First-principles data

AlGaPdRh in P4mm | r²SCAN | Ga 4p electron count per atom (filled states) 2.1 | mean energy of the filled gallium 4p states measured from the Fermi level -4.65 eV | Al 3p electron count per atom (filled states) 2.1 | mean energy of the filled aluminum 3p states measured from the Fermi level -4.67 eV
RhIn3K3O8 in R-3m | r2SCAN shifted to the HSE06 gap | long-wavelength refractive index 1.98 | optical permittivity ε_opt 3.94 | n(589 nm) 2.04 | optical anisotropy Δn in the long-wavelength limit 0.197 | birefringence (λ = 589 nm) 0.231 | direct absorption onset at α = 1 μm⁻¹ 2.03 eV
GaCa2Ge3 in Cm | r²SCAN | reflection dip wavelength λ_dip 500 nm | reflectivity at the bottom of the spectral dip 52 %
ReCsF6 in R-3 | r²SCAN | E_f -2.66 eV per atom
Rb6ZnBr8 in R-3 | r2SCAN+rVV10 | conduction-band density-of-states effective mass 0.57 m_0 | CB effective density of states at room temperature 1.1e+19 cm⁻³ | energy offset of the second conduction band from the first 1.52 eV | effective hole mass 18 m_0 | mh* (DOS) 22 m_0 | valence band effective density of states Nv at room temperature 2.5e+21 cm⁻³
Nb3SiS6 in P6322 | r²SCAN | interband part of Im ε(ω) at a photon energy of 0.5 eV 9.0 | interband part of Im ε(ω) at a photon energy of 0.75 eV 4.2 | interband part of Im ε(ω) at a photon energy of 1 eV 4.9 | interband part of Im ε(ω) at a photon energy of 1.25 eV 0.59 | interband part of Im ε(ω) at a photon energy of 1.5 eV 0.98 | interband part of Im ε(ω) at a photon energy of 2 eV 13
TiGeSe3 in Pnma | r2SCAN+rVV10 | atomic volume 23.7 A^3/atom
Tl2USe2S2 in Immm | r2SCAN+rVV10 shifted to the HSE06 gap | calculated offset of the absorption onset above the band gap 0.32 eV | direct absorption onset at α = 10 μm⁻¹ 1.07 eV | coefficient of direct absorption for 589 nm light 31 per μm | photovoltaic efficiency limit of a 0.5 μm film from direct optical transitions 16.7 %